First-principles data

At the GGA-PBEsol level, a neutral La monovacancy in tetragonal LaAgCuGe2 in I-4m2, no. 119 (25-atom supercell, referenced to the pure elements) shows an energy of formation of 4.57 eV.
According to N12, a neutral As monovacancy (site 2 of 2) in trigonal Ga3PAsSb in P3m1, no. 156 (36-atom supercell, referenced to the pure elements) (remark: doubtful: it includes the strain energy of another functional's geometry) has an energy of formation of 2.55 eV.
According to GGA-PBEsol, a neutral Ar interstitial in Sc8SnSb5 in I-4 (28-atom cell, from the pure elements) has an energy of formation of 5.47 eV.
At the MACE-MPA-0 (machine-learned potential) level, a neutral La vacancy in La2Ni4AuSb3 in P-4m2 (30-atom cell, from the pure elements) shows an energy of formation of 3.99 eV.
According to BEEF-vdW, a neutral Sn monovacancy (next to 6 Te) in trigonal Sn2AsTe in P-3m1, no. 164 (36-atom supercell, referenced to the pure elements) (remark: doubtful: it includes the strain energy of another functional's geometry) has an energy of formation of 0.17 eV.
According to GGA-PBEsol, a neutral Te monovacancy (3-fold site) in triclinic Ag2Te2Se in P-1, no. 2 (30-atom supercell, referenced to the pure elements) has an energy of formation of 0.71 eV.
At the HSE06 hybrid DFT level, a neutral Bi monovacancy (site 2 of 2) in orthorhombic Sc5SbBi4 in Immm, no. 71 (30-atom supercell, referenced to the pure elements) (remark: doubtful: it includes the strain energy of another functional's geometry) shows an energy of formation of 3.05 eV.
At the r2SCAN meta-GGA level, a neutral Pd vacancy in Pt3Pd3GeSi2 in P3 (27-atom cell, from the pure elements) shows an energy of formation of 1.06 eV.
At the SevenNet-l3i5 (machine-learned potential) level, a neutral Te monovacancy (site 1 of 4) in monoclinic Hg6ZnSe3Te4 in Cm, no. 8 (42-atom supercell, referenced to the pure elements) shows an energy of formation of 1.66 eV.
At the PET-OMat-S (machine-learned potential) level, a neutral C monovacancy (site 2 of 2) in orthorhombic Ge2Si3C3 in Amm2, no. 38 (32-atom supercell, referenced to the pure elements) shows an energy of formation of 1.36 eV.
According to r2SCAN meta-GGA, a neutral Cu interstitial in Pb6STe5 in P-1 (24-atom cell, from the pure elements) has an energy of formation of 1.33 eV.
According to r2SCAN meta-GGA, a neutral N monovacancy (next to 4 Y and 2 Zr) in rhombohedral Y5Zr3N8 in R-3m, no. 166 (32-atom supercell, referenced to the pure elements) has an energy of formation of 4.41 eV.
At the SevenNet-l3i5 (machine-learned potential) level, a neutral As self-interstitial in tetragonal K2Sc2As2O in I4/mmm, no. 139 (35-atom supercell, referenced to the pure elements) (remark: doubtful) shows an energy of formation of 1.30 eV.
At the HSE06+D3(BJ) level, a neutral S vacancy (site 1 of 3) in Hf3Ta2S3Se7 in P3m1 (45-atom cell, from the pure elements) (remark: doubtful: it includes the strain energy of another functional's geometry) shows an energy of formation of 3.27 eV.
At the r2SCAN meta-GGA level, a neutral Ru monovacancy (next to 6 Ru, 2 Sb and 6 Ti) in orthorhombic Ti5Ru6Sb in Immm, no. 71 (24-atom supercell, referenced to the pure elements) shows an energy of formation of 1.42 eV.
At the r2SCAN+D3(BJ) level, a neutral S interstitial in Hf3PtS4Te4 in P2/m (24-atom cell, from the pure elements) shows an energy of formation of 0.05 eV.
At the r2SCAN meta-GGA level, a neutral Al antisite on the Ru site in rhombohedral Hf2RuAl3 in R-3m, no. 166 (24-atom supercell, referenced to the pure elements) shows an energy of formation of 0.68 eV.
At the GGA-PBEsol level, a neutral Al monovacancy (site 2 of 3) in tetragonal Al6PAs5 in P-4m2, no. 115 (48-atom supercell, referenced to the pure elements) (remark: doubtful: the cell, or its vacuum, may be too small for this result) shows an energy of formation of 3.47 eV.
At the r2SCAN meta-GGA level, a neutral Ti vacancy in TiTaGe in I4/mmm (30-atom cell, from the pure elements) shows an energy of formation of 3.53 eV.
At the MACE-MPA-0 (machine-learned potential) level, a neutral As self-interstitial in orthorhombic ordered GaAs0.125Sb0.875 in Amm2, no. 38 (32-atom supercell, referenced to the pure elements) shows an energy of formation of 1.92 eV.
According to vdW-DF2, a neutral Ba vacancy (next to 2 Se and 4 Te) in Ba4SeTe3 in Cmmm (32-atom cell, from the pure elements) (remark: doubtful: it includes the strain energy of another functional's geometry) has an energy of formation of 6.05 eV.
According to GGA-PBEsol, a neutral N vacancy in KC2N2I in C2/m (24-atom cell, from the pure elements) has an energy of formation of 4.64 eV.
According to GGA-PBEsol, a neutral interstitial O atom in triclinic In5AlN5As in P1, no. 1 (24-atom supercell, referenced to the pure elements) has an energy of formation of -0.53 eV.
According to r2SCAN+rVV10, a neutral interstitial H atom in rhombohedral HgMnF6 in R-3, no. 148 (32-atom supercell, referenced to the pure elements) has an energy of formation of -0.57 eV.
According to PET-OMat-S (machine-learned potential), a neutral Zn monovacancy (site 3 of 3) in tetragonal Ca2Zn4Ga3Si in P-4m2, no. 115 (30-atom supercell, referenced to the pure elements) has an energy of formation of 0.32 eV.
According to MACE-MPA-0+D3(BJ) (machine-learned potential), a neutral Fe self-interstitial in trigonal Rb2MgFeH6 in P-3m1, no. 164 (60-atom supercell, referenced to the pure elements) has an energy of formation of 2.66 eV.
At the r2SCAN+SOC level, a neutral Zr antisite on the Ti site (site 5 of 5) in monoclinic Zr2Ti6Si7Ge in Cm, no. 8 (32-atom supercell, referenced to the pure elements) (remark: doubtful: it includes the strain energy of another functional's geometry) shows an energy of formation of -0.37 eV.
At the SevenNet-l3i5 (machine-learned potential) level, a neutral Co monovacancy (site 2 of 2) in hexagonal NbWCo6 in P-6m2, no. 187 (24-atom supercell, referenced to the pure elements) shows an energy of formation of 1.54 eV.
At the GGA-PBEsol level, a neutral Y monovacancy in hexagonal CaYPd6 in P-6m2, no. 187 (48-atom supercell, referenced to the pure elements) shows an energy of formation of 5.69 eV.
At the GGA-PBEsol level, a neutral Zn monovacancy (site 2 of 2) in tetragonal Ag12Zn3Ga in P4/mmm, no. 123 (32-atom supercell, referenced to the pure elements) shows an energy of formation of 0.89 eV.
At the PET-OMat-S (machine-learned potential) level, a neutral Ru antisite on the Mn site in cubic MnRu2As in Fm-3m, no. 225 (32-atom supercell, referenced to the pure elements) shows an energy of formation of 2.01 eV.
According to MACE-MPA-0 (machine-learned potential), a neutral H interstitial in Y4ZnN3 in P63/mmc (48-atom cell, from the pure elements) has an energy of formation of -0.27 eV.